ZnO (P63mc) was studied in r²SCAN, where its electronic dielectric constant equals 4.44, its ionic dielectric constant equals 4.74, its optical refractive index equals 2.11, its optical anisotropy Δn equals 0.007, its normal-incidence reflectivity from ε∞ equals 0.127 and its αel equals 3.01 Å³ per formula unit. In the lab, ZnO (hexagonal, P63mc) shows a size of the birefringence of 0.016 (at 589 nm). In the lab, ZnO (wurtzite, P63mc) shows an electronic permittivity of 3.7 (298 K). In the lab, ZnO (zincite, P63mc) shows a refractive index of 2.013 (at 589 nm).
Within r²SCAN and r²SCAN+rVV10, LaInSe₂ (Amm2) (remark: has imaginary modes) is found to have an electronic dielectric constant of 15.2, an optical refractive index of 3.90, an optical anisotropy Δn of 1.135, a normal-incidence reflectivity from ε∞ of 0.351, an αel of 20.7 Å³ per formula unit and a wavenumber of the highest-lying longitudinal polar phonon of 214 cm⁻¹.
argentojarosite (AgFe₃(SO₄)₂(OH)₆) was studied in HSE06, where its electronic dielectric constant equals 3.29, its optical refractive index equals 1.81, its optical anisotropy Δn equals 0.074, its normal-incidence reflectivity from ε∞ equals 0.084 and its αel equals 26.7 Å³ per formula unit. Experimentally, it has a refractive index of 1.8895 (argentojarosite, at 589 nm).
Within HSE06, lithium vanadium pyrophosphate (P2₁) is found to have an electronic dielectric constant of 2.78, an optical refractive index of 1.67, an optical anisotropy Δn of 0.062, a normal-incidence reflectivity from ε∞ of 0.062 and an αel of 11.5 Å³ per formula unit.